First-principles data

antipolar o-ZrO2 (100) film (Pbca, freestanding, 6 cation layers thick), Miller indices referred to a 10.1 × 5.3 × 5.1 Å cell, 3 H2O adsorbed per 27 Å² surface cell on each side by r2SCAN on r2SCAN+rVV10 geometries (remark: the same calculation in r2SCAN+rVV10 missed its lab check) → surface energy per unit area (mean of both faces, relative to the crystal and free H2O at 0 K) -0.49 J/m2, reaction energy per H2O taken up by the bare film (negative if exothermic) -1.316 eV